When CdAl2SeS3 (P1) is calculated with r2SCAN, the hole mass (at 17° from c) is 1.3 m_e, the hole mass (at 17° from [1−10]) is 3.2 m_e and the hole mass (at 11° from [111]) is 4.4 m_e.
When orthorhombic lanthanum dicyanamide (Cmcm) is calculated with r2SCAN, the hole mass (along c) is 7.0 m_e, the hole mass (along a) is 10 m_e and the hole mass (along b) is 49 m_e.
When orthorhombic MnSc2TeO8 (Cmmm) is calculated with r2SCAN+U, the hole mass (along b) is 1.9 m_e, the hole mass (along a) is 2.0 m_e and the hole mass (along c) is 2.4 m_e.
We ran r2SCAN+rVV10 on monoclinic K3Na2TlCl6 (C2/m) and found that its hole mass (at 2° from c) is 1.7 m_e, its hole mass (along b) is 5.2 m_e and its hole mass (at 2° from the normal to the bc plane) is 46 m_e.
We ran r2SCAN+U+rVV10 on K3InV2Cl9 (P-3m1) and found that its hole mass (in the ab plane) is 6.0 m_e and its hole mass (along c) is 3.4 m_e.
We ran r2SCAN on rhombohedral TlBa2ReO6 (R-3) and found that its hole mass (in the ab plane) is 0.69 m_e and its hole mass (along c) is 0.85 m_e.
We ran r2SCAN+rVV10 on monoclinic YAuTe2 (Cm) and found that its hole mass (at 5° from the normal to the bc plane) is 0.23 m_e, its hole mass (along b) is 0.88 m_e and its hole mass (at 5° from c) is 3.1 m_e.
We ran r2SCAN on beta-strontium carbodiimide (R-3m) and found that its hole mass (in the ab plane) is 1.9 m_e and its hole mass (along c) is 0.64 m_e.
We ran r2SCAN on monoclinic LiNbSiO5 (C2/c) and found that its hole mass (at 3° from the normal to the bc plane) is 1.9 m_e, its hole mass (at 3° from c) is 4.1 m_e and its hole mass (along b) is 6.6 m_e.
We ran r2SCAN+rVV10 on orthorhombic K2CaMgP2 (Ibam) and found that its hole mass (along a) is 0.73 m_e, its hole mass (along c) is 2.6 m_e and its hole mass (along b) is 7.5 m_e.
When TlSb5S8 (Pc) is calculated with r2SCAN+rVV10, the hole mass (at 18° from the normal to the bc plane) is 2.2 m_e, the hole mass (along b) is 7.5 m_e and the hole mass (at 18° from c) is 9.1 m_e.
We ran r2SCAN+rVV10 on orthorhombic Sr5GeBi2 (Pnma) and found that its hole mass (along a) is 0.34 m_e, its hole mass (along c) is 1.6 m_e and its hole mass (along b) is 3.9 m_e.
When triclinic TlIn2TiBr6 (P-1) is calculated with r2SCAN+U+rVV10, the hole mass (at 10° from b) is 1.1 m_e, the hole mass (at 24° from the normal to the bc plane) is 1.9 m_e and the hole mass (at 11° from the normal to the ab plane) is 3.9 m_e.
We ran r2SCAN+rVV10 on triclinic GaSe2 (P-1) and found that its hole mass (at 6° from a) is 0.84 m_e, its hole mass (at 17° from the normal to the ab plane) is 2.6 m_e and its hole mass (at 20° from b) is 6.9 m_e.
We ran r2SCAN+rVV10 on KIn5Br6 (C2/m) and found that its hole mass (along [10−1]) is 0.37 m_e, its hole mass (along [101]) is 0.54 m_e and its hole mass (along b) is 0.95 m_e.
When Ba4RhIr2O10 (Cmc21) is calculated with r2SCAN, the hole mass (along a) is 3.6 m_e, the hole mass (along c) is 5.2 m_e and the hole mass (along b) is 22 m_e.
We ran r2SCAN on rhombohedral K2Pu(BO3)2 (R-3m) and found that its hole mass (in the ab plane) is 1.5 m_e.
We ran r2SCAN+rVV10 on TlScGeSe3 (P21/m) and found that its hole mass (along b) is 0.38 m_e, its hole mass (at 5° from the normal to the bc plane) is 0.40 m_e and its hole mass (at 5° from c) is 1.0 m_e.
When RbCuS (Pnma) is calculated with r2SCAN+rVV10, the hole mass (along b) is 0.35 m_e.
We ran r2SCAN on TlSb4F13 (I-4) and found that its hole mass (in the ab plane) is 6.7 m_e and its hole mass (along c) is 5.4 m_e.
We ran r2SCAN+U on rhombohedral Ba2La2CoW2O12 (R-3m) and found that its hole mass (in the ab plane) is 2.4 m_e.
We ran r2SCAN on EuZnAsH (P3m1) and found that its hole mass (in the ab plane) is 0.74 m_e and its hole mass (along c) is 1.9 m_e.
We ran r2SCAN+U on rhombohedral UGeCl6 (R-3) and found that its hole mass (in the ab plane) is 0.80 m_e and its hole mass (along c) is 1.1 m_e.
We ran r2SCAN+rVV10 on Sr8AgBi5 (I-4) and found that its hole mass (in the ab plane) is 1.1 m_e and its hole mass (along c) is 1.3 m_e.
We ran r2SCAN+rVV10 on trigonal ordered CdTe0.5Se0.5 (P3m1) and found that its hole mass (in the ab plane) is 0.58 m_e and its hole mass (along c) is 2.3 m_e.
When monoclinic LiFe(SeO4)2 (C2/m) is calculated with r2SCAN+U, the hole mass (along b) is 1.6 m_e, the hole mass (at 15° from the normal to the ab plane) is 4.8 m_e and the hole mass (at 15° from a) is 18 m_e.
We ran r2SCAN+rVV10 on triclinic C18H32Cl2N2O4 (P-1) and found that its hole mass (at 3° from [10−1]) is 42 m_e.
We ran r2SCAN+rVV10 on orthorhombic Y3InSe6 (Cmc2_1) and found that its hole mass (along a) is 0.24 m_e, its hole mass (along c) is 1.1 m_e and its hole mass (along b) is 13 m_e.
When trigonal KYZnCl6 (P-31c) is calculated with r2SCAN+rVV10, the hole mass (in the ab plane) is 6.7 m_e and the hole mass (along c) is 49 m_e.
We ran r2SCAN+rVV10 on monoclinic Cs3Nd2SmS6 (C2/m) and found that its hole mass (along b) is 0.77 m_e, its hole mass (along a) is 0.78 m_e and its hole mass (normal to the ab plane) is 4.1 m_e.
When ZnMo8O10 (I41) is calculated with r2SCAN+U, the hole mass (in the ab plane) is 0.69 m_e.
When Cd4MnTe5 (I-4) is calculated with r2SCAN+rVV10, the hole mass (in the ab plane) is 0.94 m_e and the hole mass (along c) is 0.73 m_e.